Relaxed structures from a DFT study of interstitial O at the Sb core of the 30° Shockley partial in GaSb (F-43m)

They can include metastable forms and reference structures, such as a clean host or a free molecule. Learned potentials proposed many of the starting structures, and made any amorphous part.

The defect in the dipole's cell (Ga288OSb288, charge -2), relaxed in r2SCAN:
577
Lattice="23.1983 -21.2788 1.0439 21.9976 21.2788 -0.9209 0 0 17.3492" pbc="T T T"
Sb 13.517 10.177 -0.393
Ga 16.041 11.053 -0.252
Ga 31.084 11.105 -0.309
Sb 18.598 6.633 -0.202
Sb 26.134 6.634 -0.165
Ga 21.109 7.511 -0.164
Ga 28.628 7.524 -0.222
Sb 21.09 10.169 -0.178
Sb 28.601 10.178 -0.224
Ga 23.598 11.055 -0.171
Sb 16.071 13.717 -0.221
Ga 26.116 14.606 -0.161
Ga 18.653 3.974 -0.133
Ga 26.201 3.98 -0.107
Sb 23.611 13.712 -0.132
Ga 18.595 14.595 -0.144
Sb 18.66 17.252 -0.055
Sb 26.165 17.261 -0.083
Ga 23.834 0.435 0.049
Ga 21.184 18.15 -0.026
Ga 16.288 0.429 0.084
Sb 13.795 -0.446 0.186
Ga 13.982 -3.095 0.313
Ga 29.064 -3.095 0.262
Sb 34.227 -3.878 0.431
Ga 11.554 -6.606 0.516
Ga 34.21 -6.565 0.531
Sb 11.5 -3.952 0.53
Sb 9.077 -7.538 0.649
O 11.344 2.861 0.733
Ga 6.679 -3.134 0.772
Ga 36.773 -3.038 0.928
Sb 6.875 -0.469 0.914
Ga 4.396 0.446 1.02
Sb 44.575 -0.462 1.186
Ga 42.107 0.446 1.25
Sb 4.596 3.109 1.293
Ga 7.147 3.986 1.331
Sb 36.931 -0.392 1.406
Sb 7.182 6.649 1.46
Ga 37.316 4.055 1.622
Sb 37.356 6.693 1.658
Ga 9.717 7.493 1.672
Ga 12.256 11.094 1.748
Sb 34.829 3.223 1.823
Ga 32.361 7.578 1.797
Sb 32.341 10.216 1.827
Sb 14.803 6.632 1.856
Sb 29.888 6.643 1.935
Sb 17.312 10.176 1.931
Ga 14.936 3.973 1.961
Ga 29.946 3.987 2.002
Sb 22.373 6.626 2.012
Ga 17.322 7.515 1.951
Ga 24.874 7.51 2.005
Sb 24.847 10.163 1.995
Ga 19.829 11.055 1.988
Ga 27.345 11.052 1.955
Sb 19.848 13.714 2.027
Sb 27.344 13.701 1.996
Ga 22.361 14.602 2.045
Sb 32.518 -0.436 2.127
Sb 19.935 3.089 2.062
Sb 27.463 3.092 2.063
Ga 22.435 3.971 2.073
Sb 22.418 17.259 2.132
Ga 24.932 18.161 2.109
Sb 25.132 -0.453 2.209
Ga 20.082 0.436 2.22
Ga 27.622 0.438 2.165
Ga 22.767 -17.271 2.345
Sb 17.599 -0.456 2.252
Sb 12.533 2.852 2.269
Sb 20.261 -18.168 2.381
Sb 22.835 -14.614 2.426
Ga 25.348 -13.728 2.435
Ga 22.83 -6.642 2.439
Sb 22.77 -3.988 2.369
Ga 17.732 -3.109 2.392
Ga 25.271 -3.106 2.372
Ga 17.85 -13.708 2.493
Sb 17.855 -11.06 2.519
Sb 25.37 -11.069 2.468
Ga 20.353 -10.177 2.471
Ga 27.887 -10.19 2.513
Sb 20.329 -7.525 2.456
Sb 27.878 -7.53 2.489
Ga 15.307 -6.649 2.529
Sb 15.248 -4 2.477
Sb 30.352 -3.98 2.474
Ga 32.861 -3.053 2.526
Ga 12.579 0.223 2.466
Ga 12.842 -10.182 2.635
Ga 30.393 -6.64 2.57
Sb 32.943 -11.102 2.68
Sb 12.815 -7.537 2.651
Sb 35.477 -7.503 2.736
Ga 34.805 0.709 2.656
Ga 7.839 -6.687 2.85
Ga 10.318 -3.103 2.788
Sb 7.858 -4.052 2.928
Ga 38.009 -6.655 2.98
Sb 38.064 -3.993 3.07
Ga 8.118 0.428 3.108
Ga 40.614 -3.13 3.166
Sb 3.099 -0.447 3.175
Ga 0.614 0.448 3.255
Sb 40.879 -0.475 3.401
Ga 38.415 0.39 3.506
Sb 8.406 3.073 3.516
Sb 10.411 -0.636 3.65
Sb 38.537 3.081 3.731
Ga 36.108 7.578 3.836
Sb 10.986 6.583 3.893
Sb 13.516 10.175 3.947
Ga 10.94 3.902 4.049
Ga 33.624 4.178 3.982
Sb 33.588 6.785 3.978
Ga 13.511 7.492 4.005
Ga 31.092 11.055 4.028
Sb 18.599 6.627 4.137
Ga 28.632 7.519 4.112
Sb 28.598 10.166 4.112
Ga 16.038 11.059 4.088
Sb 16.061 13.727 4.121
Sb 16.187 3.064 4.184
Sb 31.208 3.096 4.154
Ga 18.683 3.97 4.228
Ga 26.2 3.97 4.226
Sb 26.139 6.625 4.169
Ga 21.108 7.509 4.173
Sb 21.089 10.166 4.159
Ga 23.596 11.053 4.167
Sb 23.606 13.71 4.205
Ga 18.587 14.597 4.199
Ga 26.11 14.603 4.178
Ga 31.276 0.414 4.305
Sb 23.71 3.086 4.252
Sb 18.644 17.256 4.294
Sb 26.154 17.259 4.259
Ga 21.168 18.154 4.314
Sb 21.383 -0.452 4.386
Sb 28.808 -0.453 4.387
Ga 16.388 0.409 4.446
Ga 23.869 0.434 4.366
Sb 24.005 -18.165 4.503
Ga 26.533 -17.274 4.51
Ga 21.502 -3.104 4.525
Ga 19.02 -17.275 4.568
Sb 19.085 -14.617 4.641
Sb 26.6 -14.613 4.603
Ga 21.586 -13.728 4.603
Sb 21.602 -11.07 4.635
Ga 24.108 -10.186 4.633
Sb 24.091 -7.53 4.615
Ga 26.6 -6.651 4.642
Ga 19.07 -6.645 4.623
Sb 19.013 -3.993 4.556
Sb 26.544 -3.996 4.563
Ga 29.049 -3.099 4.604
Sb 13.952 -0.566 4.6
Ga 29.127 -13.733 4.669
Sb 29.156 -11.066 4.697
Ga 16.603 -10.178 4.696
Sb 16.578 -7.533 4.684
Ga 14.028 -3.202 4.702
Sb 14.11 -11.066 4.778
Ga 31.682 -10.182 4.819
Sb 31.696 -7.503 4.765
Sb 34.243 -3.88 4.765
Ga 11.595 -6.738 4.884
Ga 34.216 -6.567 4.865
Sb 11.559 -4.117 4.89
Sb 9.088 -7.585 4.99
Ga 6.655 -3.104 5.117
Ga 36.812 -3.081 5.243
Ga 34.891 0.705 5.168
Sb 6.78 -0.433 5.252
Ga 4.32 0.456 5.381
Sb 44.529 -0.455 5.534
Ga 42.046 0.444 5.622
Sb 4.581 3.114 5.633
Sb 37.169 -0.462 5.689
Ga 7.138 3.981 5.679
Sb 7.182 6.646 5.805
Ga 37.339 4.062 5.909
Sb 37.362 6.698 5.979
Ga 9.715 7.502 6.021
Sb 34.869 3.201 6.071
Ga 12.253 11.096 6.086
Sb 12.327 2.99 6.231
Sb 14.799 6.603 6.201
Ga 32.354 7.576 6.186
Sb 32.343 10.208 6.192
Ga 14.845 3.93 6.299
Ga 29.937 3.986 6.302
Sb 22.379 6.627 6.348
Sb 29.88 6.64 6.276
Ga 17.316 7.499 6.29
Ga 24.879 7.508 6.337
Sb 17.306 10.162 6.265
Sb 24.845 10.16 6.331
Ga 19.824 11.043 6.324
Ga 27.344 11.041 6.293
Sb 27.335 13.689 6.332
Sb 32.742 -0.376 6.409
Sb 19.967 3.085 6.41
Sb 27.456 3.089 6.403
Ga 22.458 3.973 6.417
Sb 19.843 13.702 6.361
Ga 22.354 14.593 6.381
Ga 24.913 18.154 6.444
Ga 27.575 0.436 6.544
Sb 22.406 17.249 6.465
Sb 17.695 -0.468 6.593
Sb 25.101 -0.457 6.567
Ga 20.159 0.435 6.558
Sb 20.247 -18.168 6.722
Ga 22.758 -17.27 6.684
Sb 22.768 -3.99 6.707
Ga 17.771 -3.123 6.732
Ga 25.267 -3.109 6.71
Ga 12.589 0.354 6.713
Sb 22.829 -14.612 6.765
Ga 17.855 -13.706 6.822
Ga 25.343 -13.724 6.772
Sb 25.369 -11.063 6.805
Ga 20.353 -10.177 6.808
Sb 20.329 -7.526 6.793
Sb 27.885 -7.518 6.826
Ga 22.828 -6.643 6.776
Sb 15.306 -4.057 6.842
Sb 30.373 -3.955 6.805
Ga 32.888 -3.012 6.848
Sb 17.856 -11.059 6.855
Ga 27.887 -10.181 6.854
Ga 15.342 -6.699 6.885
Ga 30.404 -6.621 6.903
Sb 32.938 -11.095 7.02
Ga 12.866 -10.259 6.982
Sb 12.869 -7.637 6.998
Sb 35.47 -7.501 7.078
Ga 10.343 -3.289 7.117
Ga 7.83 -6.708 7.173
Ga 38 -6.651 7.33
Sb 7.831 -4.07 7.256
Sb 38.042 -3.986 7.435
Ga 40.585 -3.115 7.514
Sb 3.045 -0.455 7.514
Ga 7.943 0.443 7.488
Ga 0.589 0.455 7.582
Sb 10.312 -0.697 7.715
Sb 40.758 -0.45 7.782
Ga 38.274 0.487 7.935
Sb 8.392 3.067 7.871
Sb 38.5 3.148 8.081
Sb 10.981 6.562 8.224
Ga 36.12 7.536 8.184
Ga 10.974 3.865 8.292
Ga 33.638 4.007 8.297
Sb 33.626 6.661 8.306
Ga 13.503 7.488 8.336
Sb 13.513 10.171 8.281
Ga 16.037 11.047 8.422
Ga 31.081 11.078 8.365
Sb 16.177 3.071 8.498
Sb 31.172 3.12 8.483
Ga 18.675 3.974 8.549
Sb 18.605 6.631 8.474
Sb 26.134 6.628 8.51
Ga 21.114 7.511 8.51
Ga 28.627 7.511 8.453
Sb 21.088 10.166 8.497
Sb 28.598 10.161 8.45
Ga 23.595 11.05 8.504
Sb 16.065 13.713 8.453
Sb 23.599 13.706 8.543
Ga 18.588 14.591 8.529
Ga 26.102 14.595 8.514
Ga 31.399 0.478 8.554
Sb 23.721 3.085 8.598
Ga 26.209 3.976 8.569
Sb 18.647 17.249 8.617
Sb 26.134 17.249 8.593
Ga 21.166 18.148 8.647
Sb 28.906 -0.444 8.689
Ga 16.453 0.428 8.74
Ga 23.859 0.433 8.727
Sb 24 -18.161 8.838
Ga 26.526 -17.263 8.847
Sb 14.008 -0.496 8.831
Sb 21.386 -0.456 8.752
Ga 19.009 -17.267 8.908
Sb 26.595 -14.605 8.94
Ga 21.578 -13.722 8.941
Sb 19.025 -4.002 8.908
Sb 26.551 -3.984 8.9
Ga 21.512 -3.109 8.871
Ga 29.061 -3.094 8.936
Sb 19.075 -14.61 8.982
Ga 29.124 -13.736 9.011
Sb 21.599 -11.065 8.974
Sb 29.154 -11.067 9.035
Ga 16.607 -10.205 9.046
Ga 24.106 -10.179 8.97
Sb 16.592 -7.559 9.046
Sb 24.093 -7.522 8.953
Ga 19.078 -6.654 8.97
Ga 26.603 -6.641 8.977
Ga 14.04 -3.157 8.992
Sb 14.117 -11.107 9.139
Sb 31.689 -7.497 9.104
Sb 34.226 -3.874 9.105
Ga 31.676 -10.175 9.157
Ga 11.62 -6.824 9.185
Ga 34.209 -6.561 9.205
Sb 11.624 -4.216 9.198
Sb 9.084 -7.571 9.322
Ga 6.63 -3.123 9.452
Ga 36.773 -3.034 9.602
Sb 6.667 -0.45 9.625
Ga 4.224 0.468 9.719
Sb 44.541 -0.463 9.855
Ga 42.082 0.447 9.92
Sb 4.561 3.116 9.971
Ga 7.132 3.961 10.042
Sb 36.937 -0.389 10.081
Sb 7.178 6.633 10.145
Ga 37.317 4.055 10.304
Sb 37.355 6.692 10.348
Ga 9.713 7.496 10.35
Ga 12.251 11.095 10.419
Sb 12.359 3.015 10.49
Sb 34.83 3.223 10.501
Sb 14.808 6.623 10.53
Ga 32.362 7.569 10.473
Sb 32.347 10.204 10.503
Ga 14.861 3.958 10.62
Sb 29.888 6.638 10.612
Ga 17.324 7.51 10.626
Sb 17.309 10.171 10.605
Ga 27.346 11.047 10.627
Sb 10.346 -0.691 10.711
Sb 19.954 3.089 10.74
Sb 27.465 3.09 10.742
Ga 22.449 3.974 10.749
Ga 29.948 3.983 10.68
Sb 22.379 6.628 10.687
Ga 24.878 7.51 10.679
Sb 24.847 10.163 10.669
Ga 19.825 11.051 10.662
Sb 19.839 13.709 10.701
Sb 27.342 13.696 10.664
Ga 22.35 14.595 10.721
Sb 32.519 -0.433 10.804
Ga 27.623 0.437 10.848
Sb 22.396 17.251 10.806
Ga 24.902 18.15 10.782
Sb 17.663 -0.459 10.94
Sb 25.134 -0.453 10.898
Ga 20.131 0.439 10.905
Ga 22.745 -17.264 11.011
Ga 12.73 0.4 10.958
Sb 20.244 -18.167 11.051
Sb 22.826 -14.609 11.099
Ga 25.337 -13.718 11.108
Sb 25.364 -11.061 11.142
Sb 20.333 -7.526 11.142
Ga 22.832 -6.643 11.119
Sb 22.774 -3.988 11.054
Sb 30.35 -3.974 11.149
Ga 17.765 -3.113 11.067
Ga 25.274 -3.105 11.052
Ga 17.851 -13.713 11.175
Sb 17.857 -11.065 11.209
Ga 20.354 -10.178 11.153
Ga 27.88 -10.181 11.188
Sb 27.874 -7.522 11.163
Ga 15.329 -6.668 11.211
Ga 30.389 -6.633 11.245
Sb 15.289 -4.017 11.162
Ga 32.86 -3.051 11.202
Sb 32.936 -11.099 11.348
Ga 12.866 -10.248 11.327
Sb 12.863 -7.621 11.349
Ga 10.364 -3.272 11.329
Ga 34.81 0.709 11.334
Sb 35.474 -7.502 11.409
Ga 7.837 -6.693 11.512
Sb 7.85 -4.054 11.58
Ga 38.007 -6.655 11.654
Sb 38.062 -3.993 11.745
Ga 40.612 -3.13 11.844
Ga 8.088 0.399 11.754
Sb 2.999 -0.46 11.865
Ga 0.541 0.452 11.939
Sb 40.881 -0.476 12.085
Ga 38.418 0.388 12.188
Sb 8.426 3.041 12.199
Sb 38.537 3.079 12.412
Sb 10.987 6.571 12.545
Ga 36.11 7.58 12.535
Ga 10.999 3.876 12.555
Sb 13.515 10.18 12.616
Ga 33.627 4.179 12.662
Sb 33.59 6.787 12.658
Ga 13.505 7.5 12.665
Ga 31.097 11.066 12.696
Sb 16.167 3.084 12.828
Sb 31.21 3.097 12.833
Sb 18.604 6.633 12.81
Sb 26.141 6.628 12.845
Ga 21.112 7.512 12.847
Ga 28.635 7.524 12.787
Sb 21.09 10.168 12.833
Sb 28.602 10.173 12.785
Ga 16.037 11.061 12.761
Ga 23.596 11.053 12.841
Sb 16.061 13.728 12.795
Ga 26.108 14.6 12.847
Sb 23.713 3.088 12.932
Ga 18.668 3.976 12.882
Ga 26.203 3.973 12.904
Sb 23.605 13.709 12.877
Ga 18.587 14.597 12.875
Sb 26.149 17.254 12.919
Ga 31.279 0.415 12.985
Sb 18.644 17.255 12.972
Ga 21.167 18.152 12.996
Sb 28.812 -0.452 13.068
Sb 21.376 -0.448 13.092
Ga 16.367 0.433 13.068
Ga 23.864 0.435 13.057
Sb 23.97 -18.163 13.167
Ga 19.019 -17.276 13.248
Ga 26.486 -17.258 13.171
Sb 26.545 -3.993 13.243
Ga 21.502 -3.101 13.21
Sb 13.903 -0.456 13.193
Sb 19.085 -14.62 13.323
Sb 26.588 -14.602 13.274
Ga 21.584 -13.728 13.282
Ga 29.118 -13.727 13.341
Sb 21.602 -11.07 13.316
Ga 24.107 -10.185 13.313
Sb 24.092 -7.529 13.296
Ga 19.07 -6.639 13.31
Ga 26.6 -6.648 13.32
Sb 19.012 -3.986 13.25
Ga 14.014 -3.115 13.31
Ga 29.05 -3.097 13.283
Sb 29.152 -11.06 13.366
Ga 16.602 -10.173 13.384
Sb 16.577 -7.525 13.383
Sb 31.694 -7.499 13.437
Sb 34.243 -3.88 13.44
Sb 14.111 -11.063 13.496
Ga 31.677 -10.176 13.488
Ga 11.596 -6.708 13.5
Ga 34.216 -6.567 13.539
Sb 11.569 -4.078 13.522
Sb 9.093 -7.571 13.653
Ga 6.646 -3.11 13.78
Ga 34.895 0.703 13.847
Ga 36.813 -3.083 13.92
Sb 6.772 -0.449 13.928
Ga 4.308 0.447 14
Sb 44.523 -0.458 14.239
Ga 42.043 0.441 14.316
Sb 4.527 3.106 14.27
Ga 7.061 3.961 14.313
Sb 37.172 -0.465 14.369
Sb 7.178 6.632 14.457
Ga 37.343 4.06 14.593
Sb 34.872 3.201 14.75
Sb 37.366 6.696 14.669
Ga 9.714 7.5 14.675
Sb 10.211 -0.607 14.826
Sb 12.343 3.038 14.756
Ga 12.251 11.093 14.759
Ga 14.833 3.973 14.935
Sb 14.807 6.635 14.862
Ga 32.356 7.592 14.861
Sb 17.313 10.176 14.939
Sb 32.341 10.228 14.867
Ga 29.938 3.994 14.979
Sb 22.377 6.628 15.023
Sb 29.883 6.65 14.952
Ga 17.323 7.516 14.961
Ga 24.878 7.511 15.012
Sb 24.849 10.165 15.005
Ga 19.83 11.052 14.999
Ga 27.347 11.053 14.965
Sb 19.851 13.709 15.036
Sb 27.344 13.703 15
Sb 32.746 -0.377 15.086
Sb 19.944 3.091 15.075
Sb 27.457 3.094 15.08
Ga 22.443 3.972 15.088
Ga 22.363 14.599 15.057
Sb 22.423 17.255 15.14
Ga 24.936 18.158 15.118
Ga 20.084 0.439 15.239
Ga 27.576 0.44 15.223
Sb 25.101 -0.455 15.251
Sb 17.594 -0.445 15.279
Ga 12.54 0.415 15.32
Sb 20.247 -18.171 15.401
Ga 22.756 -17.271 15.365
Sb 22.829 -14.614 15.443
Sb 22.766 -3.989 15.391
Ga 17.735 -3.098 15.407
Ga 25.266 -3.107 15.39
Ga 17.857 -13.704 15.503
Ga 25.342 -13.725 15.452
Sb 17.857 -11.057 15.538
Sb 25.372 -11.065 15.483
Ga 20.354 -10.176 15.488
Ga 27.889 -10.179 15.527
Sb 20.328 -7.524 15.476
Sb 27.888 -7.517 15.501
Ga 22.828 -6.642 15.456
Sb 15.252 -3.986 15.497
Sb 30.376 -3.957 15.482
Ga 32.89 -3.014 15.524
Ga 15.307 -6.637 15.551
Ga 30.407 -6.624 15.58
Sb 32.935 -11.098 15.679
Ga 12.843 -10.174 15.671
Sb 12.817 -7.528 15.691
Ga 10.317 -3.078 15.677
Sb 35.47 -7.504 15.752
Ga 7.839 -6.684 15.839
Sb 7.862 -4.049 15.904
Ga 38 -6.652 16.006
Sb 38.044 -3.988 16.112
Ga 8.174 0.414 16.115
Ga 40.589 -3.118 16.193
Sb 3.111 -0.453 16.192
Ga 0.639 0.448 16.267
Sb 40.761 -0.454 16.471
Sb 8.303 3.074 16.458
Ga 38.277 0.482 16.617
Ga 10.827 3.919 16.694
Sb 38.509 3.141 16.76
Sb 10.977 6.59 16.878
Ga 36.111 7.564 16.856
Ga 33.639 4.014 16.971
Sb 33.625 6.67 16.98
Ga 13.502 7.497 16.999
Sb 16.147 3.08 17.144
Ga 31.402 0.48 17.227
Sb 31.174 3.124 17.157
Sb 23.71 3.088 17.269
Sb 21.351 -0.451 17.419
Sb 28.911 -0.445 17.362
Sb 24.011 -18.165 17.514
Ga 26.537 -17.274 17.524
Ga 21.491 -3.104 17.544
Ga 19.017 -17.27 17.59
Sb 26.603 -14.614 17.613
Ga 21.584 -13.726 17.62
Ga 24.111 -10.182 17.647
Sb 24.097 -7.525 17.629
Ga 19.061 -6.642 17.641
Sb 18.999 -3.989 17.578
Sb 26.554 -3.986 17.575
Sb 19.081 -14.613 17.659
Ga 29.13 -13.738 17.668
Sb 21.605 -11.068 17.65
Sb 29.158 -11.07 17.704
Ga 16.595 -10.179 17.714
Sb 16.567 -7.53 17.706
Ga 26.607 -6.644 17.653
Sb 14.101 -11.069 17.809
Ga 31.683 -10.186 17.829
Sb 31.692 -7.506 17.778
